DFT results

Task: estimate the DFT (LDA) result for a neutral vacancy on the iodine sublattice (site 2 of 2) in rhombohedral Na2LaTlI6 (R3, rhombohedral) (30-atom supercell).
Answer: net spin moment of the cell 1 μB and largest spin moment on one atom 0.194 μB

Task: estimate the hybrid DFT (HSE06) result for a neutral Ni vacancy (site 3 of 5) in MnNi14As (P4/mmm) (32-atom cell).
Answer: net spin moment of the cell 27.87 μB and largest spin moment on one atom 3.928 μB

Task: estimate the DFT (r2SCAN) result for cobalt at the platinum position (6-fold site) in rhombohedral RbPt2S3 (R-3m, rhombohedral) (1 out of 8).
Answer: net spin moment of the cell 0.998 μB and largest spin moment on one atom 0.924 μB

Q: What does PBEsol+SOC give for a neutral vacancy on the aluminum sublattice (next to 4 As) in orthorhombic Al6PAs5 (C222, orthorhombic) (48-atom supercell) (remark: doubtful: the moment doesn't fit the electron count, so bands are partly filled on this k-mesh)?
A: The net spin moment of the cell is 2.637 μB, the largest spin moment on one atom is 0.232 μB and the largest orbital moment on one atom, in size is 0.002 μB.

Task: estimate the DFT (r2SCAN) result for bismuth at the lead position in orthorhombic PbClBr (Pnma, orthorhombic) (1 out of 8).
Answer: net spin moment of the cell 1 μB and largest spin moment on one atom 0.435 μB

Q: What does DFT-PBEsol give for iodine at the sulfur position in monoclinic NaLiH2S2 (C2, monoclinic) (1 out of 8) (remark: doubtful)?
A: The net spin moment of the cell is 0.333 μB.

Task: estimate the DFT-PBEsol result for Ce substituting for Ca in CaF2 (Fm-3m) (1 in 8).
Answer: net spin moment of the cell 1.926 μB and largest spin moment on one atom 1.295 μB

Task: estimate the optB86b-vdW result for palladium at the copper position (site 1 of 2) in kesterite CZGeS (I-4, tetragonal) (1 out of 8) (remark: doubtful).
Answer: net spin moment of the cell 0.334 μB and largest spin moment on one atom 0.133 μB

Q: What does DFT (r2SCAN) give for a neutral Ir vacancy (next to 11 Ir and 1 Mn) in MnIr8 (I4/mmm) (27-atom cell) (remark: doubtful)?
A: The net spin moment of the cell is 4.922 μB.

Task: estimate the r2SCAN+rVV10 result for chromium at the zinc position in wurtz-stannite CZSiS (1 out of 4).
Answer: net spin moment of the cell 4 μB and largest spin moment on one atom 3.463 μB

Task: estimate the DFT (LDA) result for silicon at the bismuth position (site 2 of 2) in rhombohedral SrPdBi2O6 (R3, rhombohedral) (1 out of 8) (remark: doubtful: the moment doesn't fit the electron count, so bands are partly filled on this k-mesh).
Answer: net spin moment of the cell 0.863 μB and largest spin moment on one atom 0.129 μB

Task: estimate the DFT-PBEsol result for germanium at the nitrogen position (next to 3 Al and 1 In) in tetragonal ordered In0.2Al0.8N (I-4, tetragonal) (1 out of 20).
Answer: net spin moment of the cell 1 μB and largest spin moment on one atom 0.218 μB

Q: What does vdW-DF-cx give for Tl substituting for Cd in CdIn2O4 (I41/amd) (1 in 4) (remark: doubtful)?
A: The net spin moment of the cell is 0.105 μB and the largest spin moment on one atom is 0.030 μB.

Q: What does MS-PBEl give for gallium at the antimony position in rhombohedral americium monoantimonide (AmSb) (R-3m, rhombohedral) (1 out of 14)?
A: The net spin moment of the cell is 0.000 μB and the largest spin moment on one atom is 6.523 μB.

Task: estimate the DFT (r2SCAN) result for a neutral vacancy on the cadmium sublattice (site 2 of 3) in rhombohedral cadmium monosulfide (CdS) (R3m, rhombohedral) (24-atom supercell).
Answer: net spin moment of the cell 1.91 μB and largest spin moment on one atom 0.380 μB

Task: estimate the r2SCAN+D3(BJ) result for neutral antisite beryllium on the arsenic sublattice in rhombohedral K4BeAs2 (R-3m, rhombohedral) (49-atom supercell).
Answer: net spin moment of the cell 3 μB and largest spin moment on one atom 0.376 μB

Task: estimate the MS0 result for hafnium at the gadolinium position (site 2 of 2) in hexagonal gadolinium indate (1 out of 6) (remark: doubtful).
Answer: net spin moment of the cell 34.65 μB and largest spin moment on one atom 6.822 μB

Task: estimate the DFT-PBEsol result for the neutral manganese self-interstitial in PbSb2O6-type manganese(II) antimonate (27-atom supercell).
Answer: net spin moment of the cell 20 μB and largest spin moment on one atom 4.125 μB

Task: estimate the DFT-PBEsol result for bismuth at the sulfur position (next to 4 Cd) in monoclinic Cd5HgS6 (P2, monoclinic) (1 out of 12) (remark: doubtful).
Answer: net spin moment of the cell 0.248 μB and largest spin moment on one atom 0.073 μB

Q: What does r2SCAN+D3(BJ)-ATM give for mercury at the silver position (8-fold site) in weberite-type Ag2ZnAlF7 (1 out of 8)?
A: The net spin moment of the cell is 1 μB and the largest spin moment on one atom is 0.398 μB.

Q: What does DFT (r2SCAN) give for iridium at the tellurium position in α-tellurium(IV) oxide (1 out of 8)?
A: The net spin moment of the cell is 1 μB and the largest spin moment on one atom is 0.523 μB.

Q: What does DFT (LDA) give for a neutral vacancy on the phosphorus sublattice (site 2 of 4) in monoclinic InAlPSb (Cm, monoclinic) (32-atom supercell) (remark: doubtful)?
A: The net spin moment of the cell is 0.334 μB and the largest spin moment on one atom is 0.030 μB.

Q: What does r2SCAN+D3(BJ) give for sodium at the titanium position in hexagonal zinc metatitanate (1 out of 8)?
A: The net spin moment of the cell is 3 μB and the largest spin moment on one atom is 0.479 μB.

Task: estimate the DFT-PBEsol result for a neutral vacancy on the magnesium sublattice in monoclinic MgCdZnSe3 (Cm, monoclinic) (36-atom supercell) (remark: doubtful: the moment doesn't fit the electron count, so bands are partly filled on this k-mesh).
Answer: net spin moment of the cell 1.16 μB and largest spin moment on one atom 0.152 μB

Task: estimate the DFT (r2SCAN) result for neutral antisite zinc on the indium sublattice in orthorhombic YInZnS3 (Cmcm, orthorhombic) (36-atom supercell).
Answer: net spin moment of the cell 1 μB and largest spin moment on one atom 0.447 μB

Q: What does HLE17 give for Na substituting for Mg in MgVO2 (I41/amd) (1 in 8) (remark: doubtful: the moment doesn't fit the electron count, so bands are partly filled on this k-mesh)?
A: The net spin moment of the cell is 9.374 μB and the largest spin moment on one atom is 2.697 μB.

Task: estimate the DFT (r2SCAN) result for barium at the tantalum position in ferroelectric lithium metatantalate (1 out of 8).
Answer: net spin moment of the cell 3 μB and largest spin moment on one atom 0.576 μB

Task: estimate the DFT-PBEsol result for a neutral Rb vacancy (12-fold site) in Rb5H3Cl2 (C2/m) (30-atom cell).
Answer: net spin moment of the cell 1 μB and largest spin moment on one atom 0.164 μB

Q: What does PBEsol+SOC give for cadmium at the silicon position in wadsleyite (dimagnesium silicate) (1 out of 8)?
A: The net spin moment of the cell is 2 μB, the largest spin moment on one atom is 0.375 μB and the largest orbital moment on one atom, in size is 0.007 μB.

Task: estimate the N12 result for bromine at the oxygen position (2-fold site) in monoclinic magnesium metavanadate (MgV2O6) (C2/m, monoclinic) (1 out of 36).
Answer: net spin moment of the cell 1 μB and largest spin moment on one atom 0.764 μB

Task: estimate the DFT-PBEsol result for Hf substituting for Lu (site 2 of 2) in Lu2SiO5 (P21/c) (1 in 8).
Answer: net spin moment of the cell 1 μB

Task: estimate the DFT-PBEsol result for Zr substituting for Hf in HfVCo4 (F-43m) (1 in 4) (remark: doubtful).
Answer: net spin moment of the cell 5.419 μB